MACE-MPA-0 (machine-learned potential) run on Mg₂CdZnO₄ (P4/mmm, no. 123), biaxially strained by -1% in the (110) plane (remark: without LO-TO splitting) finished: highest zone-center phonon = 560 cm⁻¹
PET-OMat-S (machine-learned potential) run on Ni2AsSb (Cm) (remark: without LO-TO splitting) finished: highest zone-center phonon = 265 cm⁻¹
DFT-r2SCAN run on YSc2N3 (Immm), at 2 GPa (remark: without LO-TO splitting) finished: highest zone-center phonon = 563 cm⁻¹
DFT (LDA) run on GaAlNP (P3m1, no. 156) (remark: without LO-TO splitting) finished: highest zone-center phonon = 556 cm⁻¹
DFT-PBEsol run on LuGaPAs (Pmm2, no. 25), biaxially strained by +1.6% in the (010) plane (remark: without LO-TO splitting) finished: highest zone-center phonon = 307 cm⁻¹
DFT-PBE run on L10 TiAl, +1% uniaxial strain parallel to [100] (remark: without LO-TO splitting) finished: highest zone-center phonon = 296 cm⁻¹
DFT-PBEsol run on Cd₃Hg₃Zn₂Se₈ (Cmm2, no. 35), biaxially strained by +1.6% in the (001) plane (remark: without LO-TO splitting) finished: highest zone-center phonon = 204 cm⁻¹
rSCAN run on ordered In₀.₅Ga₀.₅N (P-4m2, no. 115) (remark: without LO-TO splitting) finished: highest zone-center phonon = 633 cm⁻¹